Computed values

Pca2_1 ZrO2 (011) slab in vacuum (8 cation layers), polar axis c, with 3 × (O added as a peroxide) on each face per 38 Å² cell by r2SCAN+rVV10 (remark: not checked against measurements) => E_vac(P+ face) − E_vac(P− face) -1.04 eV